DFT results

Q: What does r2SCAN meta-GGA give for In diffusion along the Σ7 (21-30)[0001] symmetric tilt grain boundary in hcp Ru (remark: this method missed its lab check)?
A: The migration barrier of the In_Ru–V_Ru complex in the [0001] direction is 2.58 eV and the barrier to indium migration by an interstitial or interstitialcy mechanism along [0001] is 3.31 eV.